Computed values

Task: estimate the r2SCAN result for CdLu/a-ZrO2 (remark: a learned potential made the glass).
Answer: work function of the parted electrode 3.247 eV and unrelaxed work of separation 3.501 J/m²

Q: What does r2SCAN+rVV10 give for trigonal SrZn2As2(0001) on a cubic PbS(111) substrate?
A: The work of separation is 0.57 J/m², the shortest distance across is 2.42 Å and the interface dipole is 0.54 eV.